Crystal  Symmetry  Case  Functional  Remark  Result
Hg2 Mg1 Se1 Te2  Cm  -  TASK  -  calculated smallest direct gap 1.070 eV
Au1 Ca2 N1  R-3m  -  HSE06 hybrid DFT  -  electron effective mass 0.20 mₑ
Ga1 Re3  Fm-3m  -  r2SCAN-L  -  volume per atom 14.7 Å3/atom
Ti2Ge  P4/nmm  -  WC  -  calculated VBM–CBM gap 0.00 eV
hcp Fe  P63/mmc  +2.25% shear strain between [0001] and [1-100]  MEAM (force field)  without LO-TO splitting  top zone-centre optical mode 258 cm-1
Ge1 S1 Se1 Sr1  P4/mmm  -  WC  -  elastic tensor component C33 153.8 GPa; elastic tensor component C44 17.05 GPa; Poisson's ratio (Hill) 0.270; longitudinal wave velocity of the polycrystalline aggregate 4.670 km s⁻¹; aggregate shear-wave velocity VS 2.621 km s⁻¹; Debye temperature from elastic constants 297.7 K
Hf1 O8 Sr1 V2  C2/m  +1.5% uniaxial strain along [001]  r2SCAN meta-GGA  -  static dielectric constant ε0 15.9
HfSi2GeS8  Cmm2  -  MACE-MPA-0 (machine-learned potential)  -  formation enthalpy -0.45 eV atom⁻¹
Al1 Pd2 Y1  P6_3/mmc  at 9 GPa  PET-OMAD-S (machine-learned potential)  without LO-TO splitting  top zone-centre optical mode 328 cm-1
F5 Sr1 Ti1  C2/c  at 1.5 GPa  DFT (PBEsol)  -  net magnetization 0.14 μ_B/atom
Al5 Co4 Si3  P-43m  -  DFT (PBEsol)  -  volume per atom 13.8 Å3/atom
Cu5 Ge1  R32  +2.4% biaxial strain in the (0001) plane  SevenNet-0 (machine-learned potential)  -  minimum optical phonon frequency ω_min at the Γ point (imaginary modes negative) 78.30 cm-1